Computed values

Task: estimate the r²SCAN+rVV10 result for BaSrNi2S6 in P-3m1 (2 + 2 superlattice).
Answer: formation energy -1.16 eV atom⁻¹

Q: What does HSE06 hybrid DFT give for NiPtGe4 in No. 10 (1 + 1 superlattice)?
A: The formation energy is -0.26 eV atom⁻¹.

Q: What does vdW-DF give for HfI2Cl in No. 40 (remark: doubtful: it includes the strain energy of another functional's geometry)?
A: The formation energy is -1.48 eV atom⁻¹.

Task: estimate the PET-OMAD-S (machine-learned potential) result for LiMgYAg in No. 216 (1 + 1 superlattice).
Answer: formation energy -0.09 eV atom⁻¹

Task: estimate the WC result for GeScBiS2Te2 in No. 44 (1 + 1 superlattice) (remark: doubtful: it includes the strain energy of another functional's geometry).
Answer: formation energy -0.56 eV atom⁻¹

Task: estimate the PET-OMat-S (machine-learned potential) result for NbRu2Ti in P4/mmm.
Answer: formation energy -0.44 eV atom⁻¹

Task: estimate the PET-MAD-S 1.6 (machine-learned potential) result for Li2LaYCu4P4 in No. 164 (1 + 1 superlattice).
Answer: formation energy -0.91 eV atom⁻¹

Task: estimate the AM05 result for Ta2W in No. 123 (remark: doubtful: it includes the strain energy of another functional's geometry).
Answer: formation energy -0.06 eV atom⁻¹

Q: What does GGA-PBEsol give for TaVIr2 in P4/mmm (4 + 4 superlattice)?
A: The formation energy is -0.51 eV atom⁻¹.

Task: estimate the r²SCAN+rVV10 result for PdNiSi in No. 129.
Answer: formation energy -0.66 eV atom⁻¹

Q: What does r²SCAN+rVV10 give for BaLa2Fe in No. 160?
A: The formation energy is 0.37 eV atom⁻¹.

Q: What does SCAN+rVV10 give for YCu3P2 in No. 164?
A: The formation energy is -0.66 eV atom⁻¹.

Q: What does PET-OMAD-S (machine-learned potential) give for ordered YSi1.5Ge1.5 in No. 12 (2 + 2 superlattice)?
A: The formation energy is -0.48 eV atom⁻¹.

Task: estimate the GGA-PBEsol result for Y5C in R-3m.
Answer: formation energy -0.14 eV atom⁻¹

Q: What does SevenNet-0 (machine-learned potential) give for Zr2NbVC2N2 in No. 10 (2 + 2 superlattice)?
A: The formation energy is -0.95 eV atom⁻¹.

Q: What does MACE-MPA-0 (machine-learned potential) give for AgInSeS in No. 7 (2 + 2 superlattice)?
A: The formation energy is -0.36 eV atom⁻¹.